compound & space group & case & method & result \\
\hline
orthorhombic AIS & - & H interstitial defect (Hᵢ) & DD-RSH-CAM & transition level above valence band (+1/0) 2.09 eV; transition level below conduction band (+1/0) 0.02 eV \\
Mg2HgSe3 & Cc & Se vacancy, site 4a at 0.37 0.09 0.12 & DD-RSH-CAM & transition level above valence band (+2/0) 1.75 eV; transition level below conduction band (+2/0) 1.08 eV; transition level above valence band (0/-2) 2.63 eV; transition level below conduction band (0/-2) 0.20 eV \\